Calculated properties

HSE06 predicts that the RhNbO<sub>4</sub>(100) surface (I4<sub>1</sub>md, no. 109) (10.1 Å thick film) has an ionization energy of 6.81 eV.

HSE03 gives the (010) surface of Cs2PbSn2Te4 (C2/m) (6.6 Å film) an ionization energy of 4.31 eV.

PBEsol predicts that the (010) surface of PbSnSSe (Cm) (8.5 Å film) has an ionization energy of 5.21 eV.

vdW-DF-cx predicts that the (100) surface of NaAg4Cl5 (I4/mmm) (3.9 Å film) has an ionization energy of 5.84 eV.

HLE17 predicts that a freestanding sheet of BiSb<sub>3</sub>Se<sub>4</sub>Te<sub>2</sub> (Cm, no. 8) (1L) (remark: doubtful) has an ionization energy of 6.99 eV.

PBEsol gives a (010)-oriented film of thallium fluoride (thickness ≈ 9 Å, In substituted for the outermost Tl) an ionization energy of 5.54 eV.

PBEsol gives the cadmium oxide(101) surface (I4/m, no. 87) (10.4 Å thick film) an ionization energy of 5.77 eV.

LDA predicts that a sheet of MgAl2Se4 has an ionization energy of 5.14 eV.

PBEsol predicts that the (10-10) surface of Pb4S2SeTe (R-3m) (5.0 Å film) has an ionization energy of 4.82 eV.

LDA gives a freestanding sheet of beta-arsenic telluride (N = 2 layers) an ionization energy of 4.87 eV.

r2SCAN predicts that the Pb<sub>3</sub>CdS<sub>2</sub>Se<sub>2</sub>(10-10) surface (R-3m, no. 166) (3.6 Å thick film) has an ionization energy of 4.53 eV.

HSE06 predicts that the ordered Cd<sub>0.2</sub>Zn<sub>0.8</sub>Te(010) surface (Cm, no. 8) (8.7 Å thick film) has an ionization energy of 5.76 eV.